At the PBEsol level, Ba1 Cu2 Si1 (#59) shows a density of states within about 0.2 eV of the Fermi level of 0.395 states/eV per atom, a shear modulus (Hill average) of 26.09 GPa, a Young's modulus (Hill average) of 68.65 GPa, a Poisson's ratio (Hill average) of 0.316, a longitudinal speed of sound in a polycrystal of 4.038 km/s and a transverse speed of sound in a polycrystal of 2.095 km/s.
At the PBEsol level, NiAs-type scandium monotelluride (-1.5% [11-20] uniaxial strain) shows a density of states within about 0.2 eV of the Fermi level of 0.805 states/eV per atom, a mean Fermi velocity of 3.156 10⁵ m/s, an energy relative to the unstrained cell of 1.380 meV/atom and a uniaxial stress, positive in tension of -1.081 GPa.